First-principles data

formula & symmetry & case & method & result \\
\hline
GaSiO₃ & P-31m & strained +0.75% in shear between [0001] and [11-20] & r2SCAN+D4 & frequency of the lowest Γ-point optical mode (negative values denote imaginary frequencies) 190.5 cm-1; ⟨ε∞⟩ 3.293; direction-averaged n(0) 1.815 \\
scrutinyite (PbO₂) & - & uniaxial strain ∥ [100]: +0.5% & PET-OMAD-S+D3(BJ) (machine-learned potential) & frequency of the lowest Γ-point optical mode (negative values denote imaginary frequencies) 68.21 cm-1 \\
Na₂BrCl & Cmmm & - & r2SCAN & frequency of the lowest Γ-point optical mode (negative values denote imaginary frequencies) 16.13 cm-1; ⟨ε∞⟩ 2.093; direction-averaged n(0) 1.447 \\
Hf₂Sn intermetallic & Cmmm & - & HSEsol & frequency of the lowest Γ-point optical mode (negative values denote imaginary frequencies) 91.43 cm-1 \\